Computed values

[PBEsol+DMFT] Pd2Ni2ZrHf2As4 in #42: maximum dynamically screened moment of a d shell in the paramagnetic state = 0.000 Bohr magnetons, max. d-shell μ_inst = 0.998 Bohr magnetons
[hybrid DFT (HSE06)] AlSr2GeAs in #11, (010) surface, film thickness 12.8 Å: computed E_gap = 0.67 eV
[hybrid DFT (HSE06)] V2Ir3Al in P4/mmm, Ga substituting for Al, 1 in 4: D(E) averaged from about 0.4 eV below to about 0.4 eV above E_F = 0.568 states/eV per atom
[optB88-vdW] strontium copper germanide (Sr3Cu2Ge3) in #63, neutral Ge interstitial (Ge_i), 32-atom cell, μ_i = μ_i(pure element) (remark: doubtful: it includes the strain energy of another functional's geometry): formation enthalpy = 0.47 eV
[rSCAN] intermetallic ScNi5 in #191, Al on the Ni site (AlNi) (6-fold site), 10% Al doping: D(E) averaged from about 0.4 eV below to about 0.4 eV above E_F = 0.894 states/eV per atom, spin polarization near the Fermi level = -25.66 %, maximum site-projected spin moment = 0.295 Bohr magnetons
[DFT (PBEsol)] thallium zinc fluoride (Tl2ZnF4) in #139, (100) surface, film thickness 4.1 Å: computed E_gap = 4.09 eV
[r2SCAN0] CaAl2SiO6 in Cc: computed largest energy gap near the Fermi level = 8.026 eV, computed gap between the highest occupied and lowest unoccupied levels = 8.026 eV
[r2SCAN+SOC] YScPt4Al2 in P-6m2, neutral Al-on-Y antisite, 32-atom cell: D(E) averaged from about 0.4 eV below to about 0.4 eV above E_F = 0.427 states/eV per atom
[DFT (PBEsol)] In7PAs4Sb2 in #1, neutral P antisite on the As site (PAs) (site 3 of 4), 28-atom cell, μ_i = μ_i(pure element): formation enthalpy = 0.04 eV
[DFT-LDA] Sc4GeTe4 in C2/m, Sb substituting for Te (4-fold site), 1 in 24: D(E) averaged from about 0.4 eV below to about 0.4 eV above E_F = 0.223 states/eV per atom
[DFT (PBEsol)] Mg2SeTe in #156, (11-20) surface, film thickness 6.6 Å: CBM depth below vacuum = 3.27 eV
[MACE-MPA-0 (machine-learned potential)] Na2K2OBr2 in #139: E_form = -1.50 eV atom⁻¹
[DFT (PBEsol)] intermetallic Ni3PdCu in #63: Pd4Cu–Ni4Cu mixing energy (I4/mmm endmembers as reference) = 42.77 meV/atom, Poisson's ratio ν_H in the Hill approximation = 0.325, longitudinal wave velocity of the polycrystalline aggregate = 5.621 km/s, v_t (polycrystal) = 2.864 km/s, θ_D from elastic constants = 423.7 K
[optB88-vdW] Ge2Bi2STe4 in #160, neutral Bi antisite on the Ge site (BiGe) (next to 3 S), 36-atom cell, μ_i = μ_i(pure element) (remark: doubtful: it includes the strain energy of another functional's geometry): formation enthalpy = 0.18 eV
[SG4] purple gold (Al2Au), Ag on the Al site (AgAl), sublattice concentration 1/32 (remark: doubtful): energy of substitution = 0.97 eV
[hybrid DFT (HSE06)] intermetallic Pd2AuZn3 in #123, neutral Pd antisite on the Au site (PdAu), periodic cell with 24 atoms: D(E) averaged from about 0.4 eV below to about 0.4 eV above E_F = 0.247 states/eV per atom
[hybrid DFT (HSE06)] intermetallic Ta2Fe3Ga in #194, (10-10) surface, film thickness 8.3 Å: work function = 4.23 eV
[DD-PBE0] magnesium cadmium tin oxide (MgCdSn4O6) in #8: computed largest energy gap near the Fermi level = 2.264 eV, computed gap between the highest occupied and lowest unoccupied levels = 2.264 eV
[DFT (PBEsol)] PbIn2HgICl3 in #8: computed E_gap = 0.95 eV
[MS-PBEl] intermetallic WFePt2 in #123: D(E) averaged from about 0.4 eV below to about 0.4 eV above E_F = 0.557 states/eV per atom, spin polarization near the Fermi level = -24.84 %, maximum site-projected spin moment = 3.115 Bohr magnetons
[DFT (PBEsol)] intermetallic Ru3Pt5 in #123, (110) surface, film thickness 9.6 Å: specific surface energy = 2.66 J/m2
[DFT (PBEsol)] BaI4 in P-1 (remark: doubtful): effective mass of electrons = 1.28 m0
[DFT (PBEsol)] HfGeO4 in #88, Zn on the Ge site (ZnGe), sublattice concentration 1/4: net spin magnetisation per cell = 2 Bohr magnetons, maximum site-projected spin moment = 0.271 Bohr magnetons
[DFT (r2SCAN)] In3SeF7, O on the F site (OF) (site 1 of 3) in a sheet, sublattice concentration 1/21: energy of substitution = 3.26 eV